{"compound": "non-crystalline SiOₓ of composition x = 1.5 (Si44O66 cell)", "system": "reaction Si-Si + HCl → Si-Cl + H-Si of one molecule with one Si-Si bond, saddle point, typical Si–Si bond of 2.31 Å (attacked Si: 1 O, 3 Si, leaving Si: 3 O, 1 Si at 105°, 111°, 116° to the bond)", "method": "r2SCAN+rVV10", "remark": "the glass is a bond-switching model; other bonds change too", "QTAIM charge of the attacked Si center [e]": 1.03, "QTAIM charge of the leaving Si atom [e]": 2.90, "Bader charge of the chlorine from the molecule [e]": -0.56, "AIM charge on the hydrogen atom being transferred [e]": -0.58}
{"compound": "hydrogen-free silicon oxycarbide glass with 9 atomic percent carbon (simulated as Si42C10O64)", "system": "reaction Si-O + HBr → Si-Br + H-O of one molecule with one Si-O bond, product of the attack on Si with 3 O and 1 C neighbours, at one 1.68 Å bond chosen for a low-lying transition state, the departing O joined to 2 Si at 125° to the bond", "method": "r2SCAN+rVV10", "remark": "the glass is a bond-switching model", "QTAIM charge of the attacked Si center [e]": 2.96, "QTAIM charge of the leaving O atom [e]": -1.47, "Bader charge of the bromine from the molecule [e]": -0.65, "AIM charge on the hydrogen atom being transferred [e]": 0.64}
{"compound": "amorphous SiC:H dielectric whose H atomic fraction is 42% (represented by Si40C44H60)", "system": "reaction Si-H + H2S → Si-SH + H2 of one molecule with one Si-H bond, at one 1.48 Å bond picked as typical, with the attacked Si bonded to 1 H, 1 C and 2 Si, and the leaving H to 1 Si, with the molecule beside it, before it reacts", "method": "r2SCAN+rVV10", "remark": "the glass is a bond-switching model", "QTAIM charge of the attacked Si center [e]": 1.01, "QTAIM charge of the leaving H atom [e]": -0.66, "Bader charge of the sulfur from the molecule [e]": 0.02, "AIM charge on the hydrogen atom being transferred [e]": -0.01}
{"compound": "hydrogenated amorphous silicon, with 10% H (modelled as H12Si108)", "system": "reaction Si-H + HBr → Si-Br + H2 of one molecule with one Si-H bond, at one 1.5 Å bond picked as typical, with the attacked Si bonded to 2 H and 2 Si, and the leaving H to 1 Si, in the product", "method": "r2SCAN+rVV10", "remark": "a learned potential made the glass; the molecule splits at another bond first", "QTAIM charge of the attacked Si center [e]": 1.06, "Bader charge of the bromine from the molecule [e]": -0.68}
{"compound": "phosphosilicate glass with one P to eight Si (modelled as Si32P4O74)", "system": "reaction Si-O + H2S → Si-SH + H-O of one molecule with one Si-O bond, at one 1.61 Å bond picked as typical, with the attacked Si bonded to 4 O, and the leaving O to 2 Si at an angle of 158° to the bond, at the transition state", "method": "r2SCAN+rVV10", "remark": "the glass is a bond-switching model", "QTAIM charge of the attacked Si center [e]": 3.15, "QTAIM charge of the leaving O atom [e]": -1.50, "Bader charge of the sulfur from the molecule [e]": -0.53, "AIM charge on the hydrogen atom being transferred [e]": 0.56}
{"compound": "BPSG with an atomic ratio B:P:Si = 3:2:14 (modeled as Si28B6P4O75)", "system": "reaction Si-O + HCl → Si-Cl + H-O of one molecule with one Si-O bond, molecular precursor state at one 140° Si–O–Si bridge selected for a low transition state, bond to be broken 1.61 Å, 4 O on the attacked Si, 2 Si on the leaving O", "method": "r2SCAN+rVV10", "remark": "the glass is a bond-switching model", "QTAIM charge of the attacked Si center [e]": 3.28, "QTAIM charge of the leaving O atom [e]": -1.62, "Bader charge of the chlorine from the molecule [e]": -0.39, "AIM charge on the hydrogen atom being transferred [e]": 0.38}
{"compound": "porous organosilicate glass (SiCOH) with two methyl groups to three Si (modelled as Si27C18O45H54)", "system": "reaction Si-CH3 + CH3OH → Si-OCH3 + CH4 of one molecule with one Si-CH3 bond, at one 1.84 Å bond picked for a low transition state, with the attacked Si bonded to 3 O and 1 C, and the leaving C to 3 H and 1 Si at angles of 110°, 111° and 111° to the bond, in the product", "method": "r2SCAN+rVV10", "remark": "the glass is a bond-switching model", "QTAIM charge of the attacked Si center [e]": 3.26, "Bader charge of the oxygen from the molecule [e]": -1.40}
{"compound": "Si2N2O glass", "system": "reaction Si-N + CH3OH → Si-OCH3 + H-N of one molecule with one Si-N bond, reactant state, molecule at the typical Si–N bond of 1.69 Å, attacked Si: 1 O, 3 N, leaving N: 3 Si at 90°, 156° to the bond", "method": "r2SCAN+rVV10", "remark": "a learned potential made the glass; other bonds change too", "QTAIM charge of the attacked Si center [e]": 3.15, "QTAIM charge of the leaving N atom [e]": -2.32, "Bader charge of the oxygen from the molecule [e]": -1.34, "AIM charge on the hydrogen atom being transferred [e]": 0.66}
{"compound": "organosilicate glass (SiCOH) with one methyl group to three Si (modelled as Si30C10O55H30)", "system": "reaction Si-O + H2S → Si-SH + H-O of one molecule with one Si-O bond, at one 1.6 Å bond picked as typical, with the attacked Si bonded to 4 O, and the leaving O to 2 Si at an angle of 145° to the bond, before the molecule comes", "method": "r2SCAN+rVV10", "remark": "the glass is a bond-switching model", "QTAIM charge of the attacked Si center [e]": 3.27, "QTAIM charge of the leaving O atom [e]": -1.63}
{"compound": "SiOCN glass (H atomic fraction 11%, model stoichiometry Si40O40N18C10H14)", "system": "reaction Si-O + H2S → Si-SH + H-O of one molecule with one Si-O bond, at one 1.68 Å bond picked for a low product, with the attacked Si bonded to 2 O, 1 N and 1 C, and the leaving O to 2 Si at an angle of 153° to the bond, in the product", "method": "r2SCAN+rVV10", "remark": "the glass is a bond-switching model", "QTAIM charge of the attacked Si center [e]": 2.90, "QTAIM charge of the leaving O atom [e]": -1.44, "Bader charge of the sulfur from the molecule [e]": -0.62, "AIM charge on the hydrogen atom being transferred [e]": 0.63}
{"compound": "La2Si2O7 glass", "system": "reaction Si-O + HF → Si-F + H-O of one molecule with one Si-O bond, at the top of the reaction barrier for one typical 1.66 Å bond, first shell of attacked Si: 4 O, of departing O: 2 Si, starting angle at O 118°", "method": "r2SCAN+rVV10", "remark": "a learned potential made the glass; other bonds change too; the highest of 2 saddles; the attacked bond doesn't fully break", "QTAIM charge of the attacked Si center [e]": 3.21, "QTAIM charge of the leaving O atom [e]": -1.57, "Bader charge of the fluorine from the molecule [e]": -0.84, "AIM charge on the hydrogen atom being transferred [e]": 0.69}
{"compound": "a-SiO2 with a low mass density", "system": "reaction Si-O + HCl → Si-Cl + H-O of one molecule with one Si-O bond, one 1.62 Å bond taken as typical, in a 123° Si–O–Si linkage with 4 O on the attacked Si and 2 Si on the leaving-group O, reactant state with the molecule nearby", "method": "r2SCAN+rVV10", "remark": "the glass is a bond-switching model", "QTAIM charge of the attacked Si center [e]": 3.25, "QTAIM charge of the leaving O atom [e]": -1.62, "Bader charge of the chlorine from the molecule [e]": -0.35, "AIM charge on the hydrogen atom being transferred [e]": 0.34}
{"compound": "non-crystalline SiOₓ of composition x = 1.75 (Si40O70 cell)", "system": "reaction Si-O + H2 → Si-H + H-O of one molecule with one Si-O bond, at one 1.63 Å bond picked as typical, with the attacked Si bonded to 3 O and 1 Si, and the leaving O to 2 Si at an angle of 144° to the bond, with the molecule beside it, before it reacts", "method": "r2SCAN+rVV10", "remark": "the glass is a bond-switching model", "QTAIM charge of the attacked Si center [e]": 2.56, "QTAIM charge of the leaving O atom [e]": -1.64, "net atomic charge of the molecule's attacking H from Bader analysis [e]": 0.02, "AIM charge on the hydrogen atom being transferred [e]": -0.02}
{"compound": "Si36O75H6 model of amorphous SiO2 with a 1:6 OH-to-Si ratio", "system": "reaction Si-O + HBr → Si-Br + H-O of one molecule with one Si-O bond, before the molecule arrives, at one 1.64 Å bond selected for its low-energy transition state, attacked Si coordinated to 4 O, leaving O to 2 Si at 125° to that bond", "method": "r2SCAN+rVV10", "remark": "the glass is a bond-switching model", "QTAIM charge of the attacked Si center [e]": 3.26, "QTAIM charge of the leaving O atom [e]": -1.63}
{"compound": "fluorosilicate glass (SiOF) with 7 atomic percent fluorine (model composition Si36F8O68)", "system": "reaction Si-F + H2S → Si-SH + HF of one molecule with one Si-F bond, at one 1.58 Å bond picked as typical, with the attacked Si bonded to F at 1.58, O at 1.61, O at 1.61 and O at 1.61 Å, and the leaving F to 1 Si, at the transition state", "method": "r2SCAN+rVV10", "remark": "the glass is a bond-switching model", "QTAIM charge of the attacked Si center [e]": 3.16, "QTAIM charge of the leaving F atom [e]": -0.78, "Bader charge of the sulfur from the molecule [e]": -0.39, "AIM charge on the hydrogen atom being transferred [e]": 0.42}
{"compound": "amorphous HfSiO4", "system": "reaction Si-O + CH3OH → Si-OCH3 + H-O of one molecule with one Si-O bond, at one 1.62 Å bond picked as typical, with the attacked Si bonded to 4 O, and the leaving O to 2 Si at an angle of 133° to the bond, in the product", "method": "r2SCAN+rVV10", "remark": "a learned potential made the glass; other bonds change too", "QTAIM charge of the attacked Si center [e]": 3.24, "QTAIM charge of the leaving O atom [e]": -1.47, "Bader charge of the oxygen from the molecule [e]": -1.40, "AIM charge on the hydrogen atom being transferred [e]": 0.67}